Calculated properties

According to DD-r2SCANH with spin-orbit coupling, Cu1 La1 Se2 [P2₁/c] has a calculated band gap of 1.76 eV. According to r2SCAN meta-GGA, N3 Zr4 [C2/m] has a bulk modulus of 210 GPa. At the r2SCAN meta-GGA level, SrMg(CO3)2 [R-3] shows a net magnetic moment of 0.00 μB per atom. According to r2SCAN+rVV10, a (116) slab of Ca2 Pr1 Zn1 [I4/mmm] has a work function of 3.02 eV. At the HSE06 hybrid DFT level, Cu3 K1 Te3 [R3̄] shows a density of 5.23 g/cm³ and an energy above competing phases of 55 meV/atom. At the r2SCAN+rVV10 level, Ba1 Pt2 Sb2 [C2/m] shows a width of the hyperbolic range of photon energy of 0.00 eV, a chroma C* of 8, a lightness L* of 72.3, a redness a* of 3, a yellowness b* of 8 and a least plasma energy over polarisations of 2.49 eV. According to r2SCAN+U, with PBEsol+U's ε∞, Ti2VO5 [C2/c] has a highest vibration at Γ, with the longitudinal shift of 773 cm⁻¹ and a largest principal refractive index of 3.87. According to r2SCAN meta-GGA, O1 Ta1 [Pm3̄m] has a formation energy of -2.16 eV per atom. At the Boltzmann equation in r2SCAN level, Cu3 S2 Ta1 Te2 [Cmm2] shows a share of the lattice thermal conductivity that is tunnelling between modes at 300 K by the Boltzmann equation in r2SCAN of 0.99 %, a ratio of the best direction's lattice thermal conductivity to the worst's at 300 K by the Boltzmann equation in r2SCAN of 1.19, a lattice thermal conductivity in its worst direction at 300 K by the Boltzmann equation in r2SCAN of 4.26 W/(m K), a mean width of the phonons, as a share of their frequency, in r2SCAN at 300 K of 2.0 % and a mean lattice thermal conductivity at 300 K by the Boltzmann equation in r2SCAN of 4.70 W/(m K). At the r2SCAN meta-GGA level, Ca1 O4 Tm2 [Pnma] shows a density of 7.94 g/cm³ and an energy above competing phases of 40 meV/atom. At the r2SCAN+rVV10 level, Bi4CdSe7 [P21/m] shows a density of 7.42 g/cm³, an energy above competing phases of 9 meV/atom and a cohesive energy of 3.01 eV/atom. At the r2SCAN meta-GGA level, MgCoZn [Imma] shows a volume of 14.3 Å³ per atom.